Calculations on the reaction Rh(cyclo[CH2CH2CHCHCH2CHCHCH])(EtCp)* → Rh(EtCp)* + cyclo[CH2CH2CHCHCH2CHCHCH]* on Rh(100) with harmonic transition-state theory on RPBE//rev-vdW-DF2 (remark: a bond is so stretched that an adsorbate may be little more than its pieces; close to its periodic image, so may depend on the cell's size; the barrier may be far too high, as the path may not begin at the reactant's lowest pose; the path may not begin at the reactant's pose; DFT didn't follow the whole path; the saddle is mainly another motion than the bond's breaking) yield a log10 of the forward rate constant in s⁻¹ at 200 °C of 0.1, a log10 of the forward rate constant in s⁻¹ at 300 °C of 2.1 and a log10 of the forward rate constant in s⁻¹ at 400 °C of 3.6. With harmonic transition-state theory on rev-vdW-DF2, we obtain for the reaction RuF5* → RuF4* + F* on Ru(0001) precovered with 9.8 O per nm² (1.02 nm² cell) (remark: this method missed its lab check on clean surfaces' barriers; may be too fast, as any rise to the separated fragments isn't counted) a log10 of the forward rate constant in s⁻¹ at 200 °C of 2.9, a log10 of the forward rate constant in s⁻¹ at 300 °C of 4.6, a log10 of the forward rate constant in s⁻¹ at 400 °C of 5.7 and a common logarithm of the reaction probability per surface collision from the gas phase at 300 °C, layer blocking not included of 0.0.